{"compound": "gaseous ReO2(OH)", "system": "name: hydroxodioxorhenium", "method": "ωB97X-D3(BJ)", "shortest Re-O distance (center to ligand) [Å]": 1.680, "longest Re-O distance (center to ligand) [Å]": 1.845, "smallest O-Re-O angle [degrees]": 115, "largest O-Re-O angle [degrees]": 125}
{"compound": "gaseous ReO3F⁻", "system": "doublet, anion of: fluorotrioxorhenium", "method": "ωB97X-D3(BJ)", "shortest Re-O distance (center to ligand) [Å]": 1.724, "longest Re-O distance (center to ligand) [Å]": 1.729, "Re-F distance [Å]": 1.943, "smallest F-Re-O angle [degrees]": 95, "largest F-Re-O angle [degrees]": 130, "smallest O-Re-O angle [degrees]": 108}
{"compound": "gaseous ReO3Cl⁺", "system": "doublet, cation of: chlorotrioxorhenium", "method": "ωB97X-D3(BJ)", "shortest Re-O distance (center to ligand) [Å]": 1.659, "longest Re-O distance (center to ligand) [Å]": 1.832, "Re-Cl distance [Å]": 2.164, "smallest Cl-Re-O angle [degrees]": 110, "largest Cl-Re-O angle [degrees]": 113, "smallest O-Re-O angle [degrees]": 107}
{"compound": "gaseous ReO2(OH)⁺", "system": "doublet, cation of: hydroxodioxorhenium", "method": "ωB97X-D3(BJ)", "shortest Re-O distance (center to ligand) [Å]": 1.657, "longest Re-O distance (center to ligand) [Å]": 1.796, "smallest O-Re-O angle [degrees]": 110, "largest O-Re-O angle [degrees]": 120}